Computed values

## protonolysis reaction IrF6(g) + HCOOH(g) → Ir(HCOO)F5(g) + HF(g)
ωB97X-D3(BJ) results
Ir-O distance (new bond in the first product): 2.03 Å
Ir-O Mayer bond order (new bond in the first product): 0.60
Hirshfeld charge on the Ir in the first product: 0.71 e
H-F distance (new bond in the second product): 0.93 Å
H-F Mayer bond order (new bond in the second product): 0.97